First-principles data

(010)-oriented AuIn2Sn2 surface [#42], 9.7 Å thick film / PET-OMAD-S (machine-learned potential) (remark: doubtful) / surface energy per unit area 0.4 J m-2
In2GaAlSb4 [Pmm2], neutral In vacancy, 32-atom cell, from the pure elements / PET-OMat-S (machine-learned potential) / formation energy E_f 2.0 eV